compound & space group & case & functional & remark & result \\
\hline
Mg6SSe2Te3 & Pm & -2.4% biaxial strain in the (100) plane & r2SCAN+D3(BJ)-ATM & - & computed band gap 2.42 eV \\
Zn$_3$BeTe$_4$ & No. 215 & -1.5% equibiaxial strain in (001) & r²SCAN & - & energy relative to the unstrained cell 3.022 meV/atom; mean in-plane stress, positive in tension -1.220 GPa \\
Cs2V2TeSSe4 & P1 & - & GGA-PBEsol & without LO-TO splitting & top optical phonon 439 cm-1 \\
chalcopyrite AlCuTe$_2$ & - & +1.5% equibiaxial strain in (100) & MACE-MPA-0+D3(BJ) (machine-learned potential) & - & lowest optical phonon at the zone centre (negative if imaginary) 54.91 cm⁻¹ \\
GaInRb$_2$S$_4$ & No. 10 & - & LDA & doubtful: it includes the strain energy of another functional's geometry & energy of formation -0.97 eV/atom \\
RbCsSe & No. 131 & - & r²SCAN & - & energy of formation -1.26 eV/atom \\
Au$_2$RbCs$_3$P$_2$ & No. 6 & - & r2SCAN+D4+SOC & - & energy of formation -0.55 eV/atom \\
Mo$_4$WTa & No. 65 & - & r²SCAN & - & volume 16.0 Å³/atom \\
Ge5SSe2Te2 & R3m & - & GGA-PBEsol & - & bulk modulus 47 GPa \\
PtCu3 & R-3m & - & GGA-PBEsol & - & lowest optical phonon at the zone centre (negative if imaginary) 68.54 cm⁻¹ \\
L10 IrV & No. 123 & - & SCAN & - & density of states within about 0.2 eV of the Fermi level 0.997 states/eV per atom; mean Fermi velocity 4.680 10⁵ m/s \\
AlInSe$_3$ & No. 12 & - & r2SCAN0 & - & computed smallest direct gap 2.587 eV \\